compound, system, method, remark, "Ga 1s binding energy shift in the initial-state approximation, relative to the Ga mean in the pristine film [eV]", initial-state Ga 1s core-level binding energy shift relative to the same atom in the defect-free structure [eV]
a-InGaZnO₄ obtained at a quenching rate of 3 K ps⁻¹, "Ga atom (bonded to 4 O; 3.78 Å from the defect) at interstitial H (charge -1; as H on metal; nearest metals In at 1.8 Å, Ga at 2.1 Å, Ga at 2.6 Å, Ga at 2.8 Å and Ga at 2.8 Å)", r2SCAN meta-GGA, "not checked against measurements; a learned potential made the glass; usually not the lowest form at this charge; includes a lasting rearrangement of the glass; without the cell's charged background, about 0.2 eV higher per unit of positive charge; with the core hole its sign may differ", 0.28, -0.13
a-In-Ga-O (cation ratio In:Ga = 1:2), "Ga atom (bonded to 5 O; 3.97 Å from the defect) at an O vacancy holding two H (charge 0; as two H on metals; the missing O was bonded to 4 Ga; nearest metals Ga at 1.6 Å, Ga at 2.1 Å, Ga at 2.3 Å, Ga at 2.3 Å and Ga at 3.2 Å)", r2SCAN meta-GGA, not checked against measurements; a learned potential made the glass; with the core hole its sign may differ, 0.08, -0.03